Compound & Space group & Case & Functional & Remark & Result \\
\hline
B₂Mo₃ & P4/mbm & monocrystalline with (001) top facet, current flow along [100], zero surface specularity & r2SCAN + a Boltzmann size-effect model & not checked against measurements; its bulk resistivity comes from a calculation that missed its lab check & ρ(295 K) of a square wire, w = h = 5 nm 35.3 μΩ cm; ρ(295 K) of a square wire, w = h = 10 nm 26.8 μΩ cm; ρ(295 K) of a square wire, w = h = 20 nm 22.7 μΩ cm \\
aqueous oxidation of the Si-C bond of Si(OH)3-CH2SiH3 (a cluster model of SiC or SiCO) by H2SO5 & - & 3 extra explicit H2O, preassociated etchant at 1 mol/L, multistep oxidation & PBE0-D3(BJ)/SMD//B3LYP-D4 & this method missed its lab check & Gibbs free energy barrier at 25 °C (largest rise from the reactants or any preceding minimum) 126.4 kJ/mol; log10 of the per-bond transition state theory rate in s⁻¹ at 25 °C with 1 M preformed etchant complex -9.3 \\
OH-terminated amorphous Al₂O₃ (7.2 OH nm⁻²) & - & reaction O-[C2H5]* + MoO2Cl2 → O-MoO2Cl* + [C2H5]Cl at a full inhibitor layer of iodoethane (bound by EtI + H* → C2H5* + HI; 4.5 per nm²), 1.11 nm² supercell, gas pressure 10 Pa & transition-state theory on HSE06-D3(BJ)//r2SCAN+rVV10 & not checked against measurements; from a constrained structure, not a true saddle; one patch of a glass that a learned potential made; the slab has a lower form; with estimated vibrations & log10 of net reaction events per site per second at 250 °C, disregarding competing reactions -7.5; log10 of net reaction events per site per second at 400 °C, disregarding competing reactions -6.1; log10 of net reaction events per site per second at 550 °C, disregarding competing reactions -5.1 \\
surface reaction MoO₂Cl₂(ads) + B(ads) → MoO₂Cl(ads) + BCl(ads) on Mo(111) & - & - & rev-vdW-DF2 & this method missed its lab check; the barrier may be too low, as DFT didn't follow the whole path & activation barrier with respect to the separately adsorbed reactants 0.82 eV \\
Al segregated at the Σ7 (321)[-111] symmetric tilt grain boundary in fcc Cu & - & one solute per 0.96 nm² of boundary area & r²SCAN & only its sign was checked against measurements & effect of solute on work of separation, per solute atom, Rice-Wang (positive = cohesion-enhancing, negative = embrittling), ground-state solute site on either fracture surface 0.00 eV; segregation-induced change in ideal work of fracture per unit area, solute at its most stable site on either fracture surface 0.00 J m⁻² \\
t-phase (P42/nmc) HfO₂ with an uncompensated O-vacancy concentration of 3.12% of O sites & - & Hf₃₂O₆₂ cell at its equilibrium lattice parameters & r²SCAN & the same calculation in r2SCAN+rVV10 missed its lab check; functionals disagree widely & mean strain-clamped static permittivity, electronic plus ionic 95.3; smallest principal component of the clamped static dielectric tensor 18.2; intermediate principal static dielectric constant (strain-clamped) 117.7; greatest principal value of the static relative permittivity tensor at zero strain change 149.9 \\
methyl-terminated amorphous SiO₂ with residual OH (2.8 Si-CH₃ and 1.4 OH per nm²), a model of SiOCH & - & reaction O-H* + Ru(EtCp)2 → O-Ru(EtCp)* + EtCpH (Ru(EtCp)2 = bis(ethylcyclopentadienyl)ruthenium) at a full inhibitor layer of tris(dimethylamino)(methyl)silane (bound by SiMe(NMe2)3 + H* → SiC5H15N2* + C2H7N; 0.7 per nm²), 1.45 nm² supercell, gas pressure 10 Pa & transition-state theory on ωB97M-V//r2SCAN+rVV10 & not checked against measurements; one patch of a glass that a learned potential made; the slab may have a lower form; with estimated vibrations & log10 of net reaction events per site per second at 150 °C, disregarding competing reactions -25.2; log10 of net reaction events per site per second at 250 °C, disregarding competing reactions -20.0; log10 of net reaction events per site per second at 350 °C, disregarding competing reactions -16.8 \\
one Cr atom on free-standing monolayer 1H-MoSe2 with one Se vacancy in the upper face & - & where it lands from above, in a periodic sheet of 80 atoms & r2SCAN+rVV10 & - & HOMO energy relative to the vacuum level on the atom's side -5.06 eV; LUMO energy relative to the vacuum level on the atom's side -4.50 eV \\
bare (0001)-oriented ruthenium surface & - & C atom (in C12H13Ru; bonded to H and 2 C, and to 2 Ru of the surface; one of 2 alike) of reacted (benzene)(1,3-cyclohexadiene)ruthenium (split into C12H13Ru (on Ru) and H (on Ru)), adsorption density 0.99 nm⁻² & r2SCAN ΔSCF on r2SCAN+rVV10 geometries & its lab check passed, but had no case like this; other products may be lower & C 1s core-level binding energy (CLBE, Fermi-level reference, aligned to one measured peak) 284.69 eV \\
silver & Fm-3m & suspended (100)-oriented film, 0.62 nm in thickness,, number of atomic layers N = 3 & RPBE on rescaled r2SCAN geometries & not checked against measurements & energy per atom relative to the bulk crystal at 0 K 0.233 eV atom⁻¹; (E − E_bulk)/A at 0 K (A the nominal surface area) 0.63 J m⁻² \\
ζ-niobium pentoxide & - & Cr substitutional on Nb (Cr(Nb)), Δμi = 0 for all elements, relative to the elemental phases & r2SCAN with HSE06 band edges & not checked against measurements & formation energy for EF in the middle of the band gap 4.46 eV; lowest-formation-energy charge state at midgap 0.00 e \\
isolated TiO₂(100) slab of 4 cation planes built from the α-PbO₂-like Pbcn phase & - & indexed with a = 4.5 Å, b = 5.5 Å, c = 4.9 Å, no adsorbates & r2SCAN+rVV10 & not checked against measurements; the k-mesh can miss a band edge & electron affinity from the bulk CBM, averaged over both surfaces 5.14 eV \\
Ni adatom on Ni/Si-terminated fluorite NiSi2(110) & - & bulk-truncated surface & r²SCAN & not checked against measurements; which defect holds an off-stoichiometry is unsure; this ideal face wouldn't be stable in equilibrium & E_form^eff (T = 300 °C, vs. bulk crystal at exact stoichiometry) 1.56 eV \\
Si(100)-2×1 with the dangling bond of every dimer atom saturated by one H & - & etch step (*Si)2(*SiH)SiBr + H2O(g) → (*Si)2SiBr(OH) + *SiH2 (H2O breaking the Si-Si dimer bond), A_cell = 1.18 nm² & transition-state theory on RPBE//r2SCAN+rVV10 & r2SCAN+rVV10 missed its lab check on barriers & log₁₀ of the barrier-crossing rate (s⁻¹ per free site) from the gas phase at 25 °C and 1 Torr -27.8; log₁₀ of the barrier-crossing rate (s⁻¹ per free site) from the gas phase at 250 °C and 1 Torr -14.9; log₁₀ of the barrier-crossing rate (s⁻¹ per free site) from the gas phase at 600 °C and 1 Torr -7.9 \\
a-C:H (36% H) containing one added Ca atom & - & lowest-energy site per supercell, averaged over supercells & r²SCAN & not checked against measurements; the glass is a bond-switching model; charge or spin leaves the guest in some cells & ε(+1/+2) − Ev 0.01 eV \\
amorphous 2:1:2 indium-gallium-zinc oxide & - & Ga atom (bonded to 5 O; 3.61 Å from the defect) at an O vacancy (charge +2; the missing O was bonded to 2 In and 1 Zn; nearest metals In at 2.1 Å, In at 2.4 Å, Zn at 2.7 Å, Ga at 3.1 Å and Zn at 3.4 Å) & r²SCAN & not checked against measurements; a learned potential made the glass; without the cell's charged background, about 0.2 eV higher per unit of positive charge; with the core hole its sign may differ & initial-state Ga 1s core-level binding energy shift relative to the Ga average in the defect-free film 0.23 eV; ΔEB(Ga 1s, initial state) with respect to the same site in the defect-free cell 0.13 eV \\
interstitial O in a stack of orthorhombic Hf0.5Zr0.5O2 between W(001) electrodes with 6.0 more O per nm² & - & 1.9 Å from the electrode's outer plane at interface 1, 7.5×10¹³ per cm² & PBEsol & one site in one model; the defect moves or rebonds away from this site & ΔN_Bader of the electrode due to the defect (positive for electrons gained) -0.97; Bader effective charge of the O atom (negative = electrons gained) -1.22 e \\
bare amorphous InGaZnO4 & - & Al atom (bonded to O and 2 C, and to O of the surface) of intact adsorbed AlMe2(OiPr), coverage 0.86 per nm² & PBEsol ΔSCF on r2SCAN+rVV10 geometries & not checked against measurements; one small patch, and a learned potential made the glass & Al 2p3/2 core-level binding energy shift ΔEB referenced to Al bonded to O and 2 C in the free Al(CH3)2(OiPr) molecule -0.95 eV \\
gaseous Al(acac) & - & name: (acetylacetonato)aluminium & ωB97M-V//ωB97X-D3(BJ) & not checked against measurements & ionisation energy (vertical) 7.36 eV; adiabatic ionisation potential (AIP) 6.89 eV; vertical electron affinity EA_v 0.21 eV; EA_ad 0.59 eV; vertical electron detachment energy of the anion 0.95 eV \\
bare W(110) & - & reaction Mo(PhEt)2 → C16H19Mo* + H* (by C-H scission; Mo(PhEt)2 = bis(ethylbenzene)molybdenum) at a full inhibitor layer of pyridine (bound by pyridine → C5H4N* + ½ H2; 4.7 per nm²), 1.48 nm² cell, gas at 10 Pa & transition-state theory on r2SCAN+rVV10 & not checked against measurements; the inhibitors move aside, over an unknown barrier; with estimated vibrations & Arrhenius Ea of the reaction from the adsorbed state at 250 °C 1.69 eV; log10 of the pre-exponential factor for the reaction from the adsorbed state in s⁻¹ at 250 °C 11.6; common logarithm of the forward reaction rate coefficient (per second, from the adsorbed state) at 250 °C -4.6; log10 of the rate constant of the reverse reaction in s⁻¹ at 250 °C 6.6 \\
intrinsic SF on (111) in a disordered face-centred cubic Cu₀.₅Pt₀.₅ alloy & - & no solute redistribution & RPBE on r2SCAN geometries & the same calculation in r2SCAN missed its lab check & γSF 124 mJ/m² \\
gas-phase DEA reaction SiCl₂(NH₂)₂ + e⁻ → SiCl(NH₂)₂ + Cl⁻ & - & - & PBE0-D3(BJ)//ωB97X-D3(BJ) & not checked against measurements & thermochemical onset at 0 K 1.31 eV \\
TiN(100) (clean surface) & - & reaction [CH3O]* + HfCl4 → Cl* + [CH3O]HfCl3 at a full inhibitor layer of trimethoxy(propyl)silane (bound by Si(nPr)(OMe)3 → SiC5H13O2* + CH3O*; 1.7 per nm²), 1.78 nm² supercell, gas pressure 10 Pa & transition-state theory on optB88-vdW//r2SCAN+rVV10 & not checked against measurements; from a constrained structure, not a true saddle; in the adsorbed product the ligand only bridges to the surface; its electronic state is in doubt; the top may be a constrained point on the way into the layer; with estimated vibrations & log10 of net reaction events per site per second at 150 °C, disregarding competing reactions 3.4; log10 of net reaction events per site per second at 250 °C, disregarding competing reactions 2.6; log10 of net reaction events per site per second at 350 °C, disregarding competing reactions 2.0 \\
amorphous 2:1:3 indium-gallium-zinc oxide & - & O atom (neighbours Zn at 1.86 Å (which has 3 O), In at 2.15 Å (6 O), In at 2.17 Å (6 O), In at 2.31 Å (5 O); 2.54 Å from the defect) at an O vacancy (charge 0; the missing O was bonded to 2 In, 1 Ga and 1 Zn; nearest metals Ga at 1.7 Å, In at 2.1 Å, In at 2.4 Å, Zn at 2.7 Å and Zn at 2.9 Å) & LAK ΔSCF on r2SCAN geometries & not checked against measurements; a learned potential made the glass; it may ionize in a larger cell & ΔBE(O 1s) relative to the O mean in the defect-free film 0.26 eV \\